{"formula": "As4 Pd1 Sn5", "sg": "I4/mmm, No. 139", "xc": "DFT-r2SCAN", "reflectance dip wavelength [nm]": 610, "dip reflectance [%]": 71}
{"formula": "Nb1 Rh5 Ta4", "sg": "P4/mmm, No. 123", "xc": "DFT-r2SCAN", "reflectance dip wavelength [nm]": 740, "dip reflectance [%]": 50}
{"formula": "Cr3Si-type Nb3Si", "xc": "DFT-r2SCAN", "reflectance dip wavelength [nm]": 430, "dip reflectance [%]": 52}
{"formula": "Al2 Ga1 Ge2 Pd1 Sc3", "sg": "Amm2, No. 38", "xc": "DFT-r2SCAN", "reflectance dip wavelength [nm]": 390, "dip reflectance [%]": 46}
{"formula": "YCr2Si2C", "sg": "P4/mmm", "xc": "DFT-r2SCAN", "reflectance dip wavelength [nm]": 610, "dip reflectance [%]": 44}
{"formula": "As2 Sc6 Se3 Te1", "sg": "C2/m, No. 12", "xc": "DFT-r2SCAN", "reflectance dip wavelength [nm]": 650, "dip reflectance [%]": 19}
{"formula": "SrMgPt", "sg": "P4/nmm", "xc": "DFT-r2SCAN", "reflectance dip wavelength [nm]": 450, "dip reflectance [%]": 36}
{"formula": "Hf2 S1", "sg": "P-3m1, No. 164", "xc": "DFT-r2SCAN", "reflectance dip wavelength [nm]": 420, "dip reflectance [%]": 45}
{"formula": "As2 La4 Se1 Sn1", "sg": "P2/m, No. 10", "xc": "r2SCAN+rVV10", "reflectance dip wavelength [nm]": 650, "dip reflectance [%]": 31}
{"formula": "La4 S1 Sb1 Te2", "sg": "P2/m, No. 10", "xc": "r2SCAN+rVV10", "reflectance dip wavelength [nm]": 700, "dip reflectance [%]": 14}
{"formula": "As1 Te4 Ti1", "sg": "C2/m, No. 12", "xc": "r2SCAN+rVV10", "reflectance dip wavelength [nm]": 600, "dip reflectance [%]": 45}
{"formula": "Hf1 Te2", "sg": "P63mc, No. 186", "xc": "r2SCAN+rVV10", "reflectance dip wavelength [nm]": 450, "dip reflectance [%]": 22}
{"formula": "Ge2 Ir1", "sg": "Cmce, No. 64", "xc": "DFT-r2SCAN", "reflectance dip wavelength [nm]": 440, "dip reflectance [%]": 41}
{"formula": "Er1 Ga2 Ni1", "sg": "Cmcm, No. 63", "xc": "DFT-r2SCAN", "reflectance dip wavelength [nm]": 390, "dip reflectance [%]": 43}
{"formula": "Li2 P2 Zr1", "sg": "P-3m1, No. 164", "xc": "DFT-r2SCAN", "reflectance dip wavelength [nm]": 430, "dip reflectance [%]": 23}
{"formula": "Mg6 Sr1 Zn2", "sg": "P4/mmm, No. 123", "xc": "DFT-r2SCAN", "reflectance dip wavelength [nm]": 670, "dip reflectance [%]": 76}